tetragonal CaPdNiP2 (calcium palladium nickel phosphide) (I-4m2), (100)-oriented surface, 8.0 Å film by DFT (r2SCAN) → average DOS within approximately ±0.2 eV of the Fermi level 0.405 states/eV per atom
SrRuZnP (P4/nmm) by DFT (r2SCAN) → average DOS within approximately ±0.2 eV of the Fermi level 0.406 states/eV per atom
CrP4, (001) film, about 11 Å thick by DFT (PBEsol) → average DOS within approximately ±0.2 eV of the Fermi level 0.348 states/eV per atom, spin polarization near the Fermi level 14.54 %, largest atomic spin magnetic moment 1.169 μ_B
cubic Au-Bi compound AuBi (Fm-3m), (110)-oriented surface, 10.3 Å film by v2-sregTM → average DOS within approximately ±0.2 eV of the Fermi level 0.613 states/eV per atom